{"compound": "Ir3InB", "space_group": "R-3m", "method": "r²SCAN", "remark": "metallic, and in good metals electrons carry most of the heat", "bulk over shear modulus": 2.41, "longitudinal sound speed [km/s]": 4.62, "transverse sound speed [km/s]": 2.39, "mean sound speed [km/s]": 2.67, "Debye temperature [K]": 327, "minimum lattice thermal conductivity [W/(m K)]": 0.88}
{"compound": "Hf₃Pd₄In", "space_group": "P4/mmm, tetragonal", "method": "r²SCAN", "colour CIELAB (L*)": 69, "colour CIELAB (a*)": 5, "colour CIELAB (b*)": 7, "colour CIELAB (C*)": 9}
{"compound": "Gd₂Ta₂O₇Cl₂", "space_group": "C2/m, monoclinic", "method": "r²SCAN shifted to the HSE06 gap", "onset of direct absorption at 1 per μm [eV]": 4.78, "calculated onset above band gap [eV]": 0.15, "onset of direct absorption at 10 per μm [eV]": 5.54, "direct absorption at 589 nm [per μm]": 0.00, "efficiency of an ideal solar cell 0.5 μm thick by direct absorption [%]": 0.0}
{"compound": "BaCuSe₂", "space_group": "P4/nmm, tetragonal", "method": "r²SCAN+rVV10", "field gradient Vzz (Ba) [×10²¹ V/m²]": 5.11, "field gradient's asymmetry (Ba)": 0.00, "quadrupole coupling size (Ba) [MHz]": 29.2, "highest NQR line (Ba) [MHz]": 14.6, "field gradient Vzz (Cu) [×10²¹ V/m²]": -6.13, "field gradient's asymmetry (Cu)": 0.00}
{"compound": "Tl₂CdSiS₄", "space_group": "I4̄2m, tetragonal", "method": "r²SCAN", "r2SCAN gap without the coupling [eV]": 1.36}
{"compound": "Ag7Zn2Ga2", "space_group": "Imm2", "method": "r²SCAN", "electrons per atom (filled shells, Ga 4p)": 2.9, "band centre from the Fermi level (filled shells, Ga 4p) [eV]": -3.32}
{"compound": "SrMo₃O₆(PO₄)₂", "space_group": "P2₁/m, monoclinic", "method": "r²SCAN+U", "effective density of valence states at 300 K [per cm³]": 4e+20, "distance to the next valence band of its spin [eV]": 0.00, "distance to the valence top of the other spin [eV]": 0.17}
{"compound": "BiUTiO₆", "space_group": "P3̄1c, trigonal", "method": "r²SCAN+U", "nearest neighbours (Ti–O) [Å]": 1.98, "nearest neighbours (U–O) [Å]": 2.15, "nearest neighbours (Bi–O) [Å]": 2.39}
{"compound": "VPt7", "space_group": "I4/mmm", "method": "r²SCAN", "interband ε2 (0.5 eV)": 148, "interband ε2 (0.75 eV)": 111, "interband ε2 (1 eV)": 73, "interband ε2 (1.25 eV)": 56, "interband ε2 (1.5 eV)": 46, "interband ε2 (2 eV)": 26}
{"compound": "Tl2AgUBr8", "space_group": "P2/m", "method": "r²SCAN+U", "hole mass (along [101]) [m_e]": 0.71, "hole mass (along b) [m_e]": 3.0, "hole mass (along [10−1]) [m_e]": 5.4}
{"compound": "Na₂BiIO₆", "space_group": "P2₁/c, monoclinic", "method": "r²SCAN", "nearest neighbours (I–O) [Å]": 1.89, "nearest neighbours (Bi–O) [Å]": 2.30, "nearest neighbours (Na–O) [Å]": 2.34}
{"compound": "Ag₂AuGa₈", "space_group": "C2/m, monoclinic", "method": "r²SCAN", "interband ε2 (0.5 eV)": 149, "interband ε2 (0.75 eV)": 92, "interband ε2 (1 eV)": 76, "interband ε2 (1.25 eV)": 55, "interband ε2 (1.5 eV)": 40, "interband ε2 (2 eV)": 28}
{"compound": "LiUCl₆", "space_group": "C2, monoclinic", "method": "r²SCAN+rVV10 shifted to the HSE06 gap", "refractive index at long wavelengths": 1.84, "electronic permittivity": 3.37, "refractive index at 589 nm": 1.88, "birefringence at long wavelengths": 0.026, "birefringence at 589 nm": 0.029, "Abbe number": 26}
{"compound": "Mg₃ZnGa₃", "space_group": "C2/m, monoclinic", "method": "r²SCAN", "electrons per atom (filled shells, Zn 3d)": 9.9, "band centre from the Fermi level (filled shells, Zn 3d) [eV]": -7.85, "electrons per atom (filled shells, Ga 4s)": 1.5, "band centre from the Fermi level (filled shells, Ga 4s) [eV]": -6.45, "electrons per atom (filled shells, Ga 4p)": 3.1, "band centre from the Fermi level (filled shells, Ga 4p) [eV]": -2.89}
{"compound": "AgCr(PO₄)₂", "space_group": "P1̄, triclinic", "method": "r²SCAN+U", "field gradient Vzz (P) [×10²¹ V/m²]": -2.37, "field gradient's asymmetry (P)": 0.66}
{"compound": "Sc10In3Te3", "space_group": "P-62m", "method": "r²SCAN", "electrons per atom (filled shells, Sc 3d)": 1.9, "band centre from the Fermi level (filled shells, Sc 3d) [eV]": -1.47, "electrons per atom (filled shells, In 5s)": 1.3, "band centre from the Fermi level (filled shells, In 5s) [eV]": -5.83, "electrons per atom (filled shells, In 5p)": 2.9, "band centre from the Fermi level (filled shells, In 5p) [eV]": -1.78}
{"compound": "Y₄Bi₂AsTe", "space_group": "P2/m, monoclinic", "method": "r²SCAN+rVV10", "formation energy [eV per atom]": -1.42}
{"compound": "Sc3AuN", "space_group": "R-3c", "method": "r²SCAN", "mean Bader charge (Sc) [e]": 1.61, "mean Bader charge (Au) [e]": -2.81, "mean Bader charge (N) [e]": -2.01}
{"compound": "Zr₂ON₂", "space_group": "Pnma, orthorhombic", "method": "r²SCAN", "energy above hull [meV/atom]": 100, "cohesive energy [eV/atom]": 7.06, "density [g/cm³]": 6.66}
{"compound": "Cu₇Ag", "space_group": "I4/mmm, tetragonal", "method": "r²SCAN", "permittivity at 633 nm (ε1)": -11, "permittivity at 633 nm (ε2)": 7.7}
{"compound": "La₆O₅N", "space_group": "C2/m, monoclinic", "method": "r²SCAN", "volume [Å³ per atom]": 17.3}
{"compound": "PdAs", "space_group": "P6₃/mmc, hexagonal", "method": "r²SCAN", "interband ε2 (3 eV)": 8.5, "interband ε2 (5 eV)": 7.6}
{"compound": "Cu₂ZrSe₂S", "space_group": "C2/m, monoclinic", "method": "r²SCAN", "bulk modulus [GPa]": 50}
{"compound": "ThAsSe", "space_group": "P4/nmm, tetragonal", "method": "r²SCAN", "interband ε2 (0.5 eV)": 6.9, "interband ε2 (0.75 eV)": 2.6, "interband ε2 (1 eV)": 2.1, "interband ε2 (1.25 eV)": 4.3, "interband ε2 (1.5 eV)": 3.9, "interband ε2 (2 eV)": 3.7}
{"compound": "YRh₄Ag", "space_group": "F4̄3m, cubic", "method": "r²SCAN", "mean Bader basin volume (Y) [Å³]": 13.8, "mean Bader basin volume (Rh) [Å³]": 17.1, "mean Bader basin volume (Ag) [Å³]": 17.7}
{"compound": "K2Li2CeS4", "space_group": "C2/m", "method": "r²SCAN", "hole mass (at 4° from a) [m_e]": 1.5, "hole mass (along b) [m_e]": 3.1, "hole mass (at 4° from the normal to the ab plane) [m_e]": 8.2}
{"compound": "CaTcF6", "space_group": "R-3", "method": "r²SCAN", "distance to the next valence band of its spin [eV]": 0.00}
{"compound": "La2CoPdO6", "space_group": "R-3", "method": "r²SCAN+U", "formation energy [eV per atom]": -2.43}
{"compound": "AgIrF₆", "space_group": "R3̄, rhombohedral", "method": "r²SCAN", "energy above hull [meV/atom]": 0.0, "cohesive energy [eV/atom]": 3.51, "density [g/cm³]": 5.92, "formation energy with spin-orbit coupling [eV/atom]": -1.633}
{"compound": "Ca₅Si₂N₆", "space_group": "C2/c, monoclinic", "method": "r²SCAN shifted to the HSE06 gap", "onset of direct absorption at 1 per μm [eV]": 3.54, "calculated onset above band gap [eV]": 0.20, "onset of direct absorption at 10 per μm [eV]": 4.24, "direct absorption at 589 nm [per μm]": 0.00, "efficiency of an ideal solar cell 0.5 μm thick by direct absorption [%]": 1.0}
{"compound": "Mn₂Fe₃Sb(PO₄)₆", "space_group": "R3, rhombohedral", "method": "r²SCAN+U", "mean Bader charge (Mn) [e]": 1.64, "mean Bader charge (Fe) [e]": 2.08, "mean Bader charge (Sb) [e]": 3.25, "mean Bader charge (P) [e]": 3.90, "mean Bader charge (O) [e]": -1.51}
{"compound": "LaNiPdGe₂", "space_group": "I4̄m2, tetragonal", "method": "r²SCAN", "field gradient Vzz (La) [×10²¹ V/m²]": -1.01, "field gradient's asymmetry (La)": 0.00, "quadrupole coupling size (La) [MHz]": 5.04, "highest NQR line (La) [MHz]": 1.08, "field gradient Vzz (Ni) [×10²¹ V/m²]": 0.51, "field gradient's asymmetry (Ni)": 0.00}